Simulation summary

| Compound | Symmetry | Functional | Remark | Result |
|---|---|---|---|---|
| Hf3CuZn2 | P4/mmm | DFT (PBEsol) | - | bulk modulus 131 GPa |
| Mo4InC2As | P-6m2 | WC | - | volume 14 Å³ per atom |
| Ge3SeTe2 | C2/c | MS2 | doubtful: it includes the strain energy of another functional's geometry | energy of formation -0.1 eV per atom |
| CdMg3S3Se | Pmm2 | r2SCAN meta-GGA | - | density 3.091 g/cm³; mean distance to the nearest neighbour 2.483 Å; lattice constant a 4.098 Å; lattice constant b 4.098 Å; lattice constant c 11.53 Å; mean distance from the Mg site to its 4 nearest neighbours 2.493 Å |
| SrCu2Al3 | P6/mmm | DFT (PBEsol) | - | energy of formation -0.3 eV per atom |
| MgHgSi2P4 | I-4 | PET-OMAD-S (machine-learned potential) | - | volume 21 Å³ per atom |
| BaPtGaSn2 | I4mm | PET-OMat-S (machine-learned potential) | - | energy of formation -0.7 eV per atom |
| BaCaGeS4 | P21/m | DFT (PBEsol) | - | volume 25 Å³ per atom |